DFT results

L10 NiCu (P4/mmm), -0.5% uniaxial strain along [110]
functional: PET-OMat-S (machine-learned potential)
strain energy: 0.076 meV per atom
uniaxial stress σ (positive in tension): -0.459 GPa

rock-salt SrTe (Fm-3m), -2.4% biaxial strain in the (111) plane
functional: DFT-PBEsol
atomic volume: 35 Å^3/atom